When Cu₅Li₂S₅ (R3m) is calculated with r2SCAN, the lowest principal plasma energy is 0.95 eV, the ratio of the two largest principal plasma energies (smaller/larger) is 1, the planar-surface αs is 54 %, the visible light transmission (VLT) at 10 nm film thickness is 88 %, the −Re(ε)/Im(ε) at a wavelength of 633 nm is 0.68 and the 633 nm reflectivity is 41 %.

When VCrLi₄O₆ (C2) is calculated with r2SCAN+U, the formation energy per atom is -2.38 eV per atom.

We ran r2SCAN, Reuss's bound at 300 K on TmB₂C (R3̄m) and found that its Reuss bulk modulus KR at 300 K (r2SCAN) is 160.1 GPa.

When caesium dibromochloride (P6₃/mmc) is calculated with HSE06+D3, the volume is 32.1 Å^3/atom.

We ran PBEsol on Sc₃As₂Te (P3̄m1) and found that its shear modulus of elasticity is 55 GPa and its modulus of elasticity is 135 GPa.

We ran HSE06+D3 on AlZn₂AgS₄ (Pmn2₁) and found that its calculated band-gap energy is 3.41 eV.

We ran r2SCAN on Be₄Hf₃ScGe₄ (P3̄m1) and found that its 300 K resistivity of 8-nm-wide square nanowires calculated with the r²SCAN functional is 37.4 μΩ cm.

We ran r2SCAN on PtNiFe (Imm2) and found that its shear modulus of elasticity is 78 GPa and its modulus of elasticity is 209 GPa.